Calculated properties

[DD-PBE0 on HSE06 geometries] diamond cubic Si [Fd-3m], interstitial Hf, charge 0, spin 1, about C3v symmetry, nucleus: Si with 4 Si at 2.33 to 2.48 Å and 1 Hf at 2.82 Å, 2.82 Å from the atom with the most spin, mean of 3 alike (remark: the ground state is unsure; sensitive to the k-mesh): spin density integrated over the atom's Voronoi cell = 0.068 electrons